Computed values

wurtzite AlN [P6<sub>3</sub>mc], Os<sub>Al</sub>, charge -2, spin 3/2, about C3v symmetry, nucleus: N with 4 Al at 1.87 to 1.91 Å, 3.51 Å from the atom with the most spin, mean of 6 alike | HSE06 | isotropic part of the nitrogen-14 hyperfine tensor: 1.54 MHz | ¹⁴N dipolar HFCC A<sub>dip</sub> (A∥ = A<sub>iso</sub> + 2A_dip): 0.29 MHz | e²Qq/h (¹⁴N): -0.09 MHz | integrated spin magnetization in the atom's Voronoi volume: 0.020 electrons | site-projected net spin of s character (PAW sphere): 0.002 electrons | p-projected spin magnetization within the atom's PAW sphere: 0.008 electrons
hexagonal GaN, Sr<sub>Ga</sub>, charge 0, spin 1/2, about Cs symmetry, nucleus: N with 4 Ga at 1.92 to 1.96 Å, 2.82 Å from the atom with the most spin, mean of 2 alike | HSE06 | isotropic part of the nitrogen-14 hyperfine tensor: 4.13 MHz | ¹⁴N dipolar HFCC A<sub>dip</sub> (A∥ = A<sub>iso</sub> + 2A_dip): 2.92 MHz | e²Qq/h (¹⁴N): 0.20 MHz | EFG asymmetry parameter η: 0.72 | integrated spin magnetization in the atom's Voronoi volume: 0.051 electrons | site-projected net spin of s character (PAW sphere): 0.002 electrons
BN [F-43m], Cu on B's site, charge -1, spin 1/2, about Cs symmetry, nucleus: N with 3 B at 1.49 to 1.51 Å and 1 Cu at 1.82 Å, 1.82 Å from the atom with the most spin | DD-PBE0 on HSE06 geometries | isotropic part of the nitrogen-14 hyperfine tensor: 4.53 MHz | ¹⁴N dipolar HFCC A<sub>dip</sub> (A∥ = A<sub>iso</sub> + 2A_dip): 4.11 MHz | e²Qq/h (¹⁴N): -1.95 MHz | integrated spin magnetization in the atom's Voronoi volume: 0.061 electrons
β-Si<sub>3</sub>N<sub>4</sub>, Ir<sub>Si</sub>, charge 0, spin 1/2, about Cs symmetry, nucleus: N with 2 Si at 1.69 to 1.71 Å and 1 Ir at 1.97 Å, 1.97 Å from the atom with the most spin, mean of 2 alike | HSE06 | isotropic part of the nitrogen-14 hyperfine tensor: 4.72 MHz | ¹⁴N dipolar HFCC A<sub>dip</sub> (A∥ = A<sub>iso</sub> + 2A_dip): 5.11 MHz | e²Qq/h (¹⁴N): -2.72 MHz | EFG asymmetry parameter η: 0.80 | integrated spin magnetization in the atom's Voronoi volume: 0.093 electrons | site-projected net spin of s character (PAW sphere): 0.002 electrons